Simulation summary

With HSE06@PBE, we obtain for Ga4Se3S in Cm a calculated minimum direct energy gap of 1.898 eV.